Computed values

| Crystal | Symmetry | Case | Theory | Work function [eV] |
|---|---|---|---|---|
| tetragonal ZrScTe (101) | P4/nmm | d_slab = 10.9 Å | r²SCAN+SOC | 3.2 |
| orthorhombic CoNbGe (001) | Pnma | d_slab = 14.2 Å | vdW-DF3-opt2 | 4.3 |
| trigonal AlIn2As3 (10-10) | P-3m1 | d_slab = 6.8 Å | PBEsol | 4.2 |
| B2 RuV (110) | Pm-3m | d_slab = 6.3 Å | r²SCAN+SOC | 4.7 |